Calculations on the germanium-lithium pair (Ge_Al–Li_Al) in wurtzite aluminium nitride (charge 0, spin 1/2, about Cs symmetry, nucleus: Al with 4 N at 1.89 to 1.90 Å, 2.82 Å from the atom with the most spin) with PBEsol on HSE06 geometries yield a quadrupole coupling eQVzz/h of ²⁷Al of 1.91 MHz and a net spin on the atom (in its Voronoi cell) of -0.001 electrons.